Calculated properties

Pnma Ru2Si(100) on P63mc ZnS(10-10) [4H polytype] / r²SCAN+rVV10 / shortest distance across 2.30 Å / interface dipole -0.33 eV
Cu2GeTe3 (010)/ZrSiO4 (100) / r²SCAN+rVV10 / shortest distance across 2.00 Å / interface dipole -0.33 eV
WC (10-10)/CdZnTe2 (001) [zincblende (100)] / r²SCAN+rVV10 / shortest distance across 2.15 Å / interface dipole 0.90 eV
P6422 TaSi2(10-10) on I41/amd YVO4(100) / r²SCAN+rVV10 / shortest distance across 1.96 Å / interface dipole -0.79 eV
TiRu (110)/AlInAs2 (100) [zincblende (110)] / r²SCAN+rVV10 / shortest distance across 2.44 Å / interface dipole 0.47 eV
Hf3AlN (001)/ilmenite-type CaSnO3 (10-14) / r²SCAN+rVV10 / shortest distance across 2.04 Å / interface dipole 0.52 eV
VH2 (111)/Sb2Te3 (0001) / r²SCAN+rVV10 / shortest distance across 2.61 Å / interface dipole 0.13 eV
Ta2GaC (0001)/Mg2SiO4 (101) / r²SCAN+rVV10 / shortest distance across 2.14 Å / interface dipole 2.88 eV
Rh (100)/WO3 (001) / r²SCAN+rVV10 / shortest distance across 2.04 Å / interface dipole -1.25 eV
hexagonal Co (0001)/cubic C (111) / r²SCAN+rVV10 / shortest distance across 1.98 Å
Bi2Ir2O7 (100)/SiO2 (100) [I-42d] / r²SCAN+rVV10 / shortest distance across 1.59 Å / interface dipole -1.23 eV
NiAl (110)/cubic GeTe (100) / r²SCAN+rVV10 / shortest distance across 2.37 Å / interface dipole 0.35 eV